Q: What does r2SCAN+U give for Li$_{3}$NiMn$_{3}$O$_{8}$ [P$\bar{1}$]?
A: The effective mass of holes at 20° to the ab-plane normal is 0.80 m_e, the effective mass of holes at 7° to the a-axis is 2.1 m_e and the m*$_{h}$ (11° off [01$\bar{1}$]) is 4.8 m_e.

Task: estimate the r2SCAN+rVV10 result for C$_{6}$H$_{14}$N$_{2}$ [P2$_{1}$/c].
Answer: m*$_{h}$ (18° off [10$\bar{1}$]) 1.0 m_e and m*$_{h}$ (15° off [101]) 5.6 m_e

Task: estimate the r2SCAN+rVV10 result for Cs$_{2}$NaBAs$_{2}$ [C2/m].
Answer: effective mass of holes in the b direction 1.7 m_e, hole effective mass at 5 degrees from the crystallographic c direction 2.1 m_e and m$_{h}$* (5° from a*) 7.7 m_e

Q: What does r2SCAN+rVV10 give for C$_{6}$H$_{12}$O$_{6}$ [P$\bar{1}$]?
A: The effective hole mass at 19 degrees from the direction perpendicular to the a–c plane is 5.7 m_e, the effective mass of holes at 9° to the a-axis is 14 m_e and the effective mass of holes at 12° to the ab-plane normal is 38 m_e.

Task: estimate the r2SCAN+rVV10 result for Ba4WN4Cl2 [P21/m].
Answer: m*$_{h}$,a 1.2 m_e and effective mass of holes in the b direction 4.4 m_e

Q: What does r2SCAN+rVV10 give for K$_{5}$CuO$_{2}$S [P4/mmm]?
A: The m* of holes parallel to the (001) plane is 3.5 m_e and the m$_{h}$* along c is 21 m_e.

Task: estimate the DFT-r2SCAN result for Yb$_{2}$O$_{2}$(CN$_{2}$) [P$\bar{3}$m1].
Answer: m* of holes parallel to the (001) plane 2.0 m_e and m$_{h}$* along c 7.1 m_e

Q: What does r2SCAN+rVV10 give for BaSb2Te4 [Cmcm]?
A: The m*$_{h}$,a is 0.31 m_e, the effective mass of holes in the b direction is 0.39 m_e and the m$_{h}$* along c is 0.56 m_e.